Simulation summary

Compound  Space group  Functional  Remark  Result  expt.
ScCu3Se3  No. 148  r²SCAN  -  lattice constant a 6.818 Å; lattice constant c 19.32 Å; density 6.053 g/cm³; mean distance to the nearest neighbour 2.453 Å; shortest distance from Se to its first shell of neighbours 2.406 Å; longest distance from Se to its first shell of neighbours 2.744 Å  ScCu3Se3 (trigonal, P-3): density 6.5 g/cm³ (X-ray)
A15 Nb3Ir  -  vdW-DF-cx  doubtful: it includes the strain energy of another functional's geometry  formation energy -0.42 eV/atom  -